Task: estimate the r²SCAN+rVV10 result for the Al(111) surface carrying 3.6 adsorbed fluorine atoms per nm², with no termination before adsorption (lateral cell area of 0.83 nm²) (remark: a rebuilt layer, which a real surface needn't reach; from a provisional projection).
Answer: mean F-Al ICOHP (added F bonded to 2 Al) -4.48 eV and mean F-Al bond order ICOBI (added F bonded to 2 Al) 0.35

Q: What does r²SCAN+rVV10 give for NH2/NH3-terminated AlN(0001) (3:1, one ligand on every top Al) after NH2-to-F exchange at 1.0 sites/nm² (lateral cell area of 1.00 nm²) (remark: from a provisional projection; the polar slab has an unscreened field)?
A: The mean F-Al ICOHP (added F bonded to 1 Al) is -6.92 eV and the mean F-Al bond order ICOBI (added F bonded to 1 Al) is 0.52.

Q: What does r²SCAN+rVV10 give for the fluorinated α-Al2O3(0001) surface bearing 15.3 bridging F/nm², after 2.9 O/nm² were each substituted by 2 F (lateral cell area of 1.37 nm²) (remark: a rebuilt layer, which a real surface needn't reach; from a provisional projection)?
A: The mean F-Al ICOHP (added F bonded to 2 Al) is -4.97 eV and the mean F-Al bond order ICOBI (added F bonded to 2 Al) is 0.36.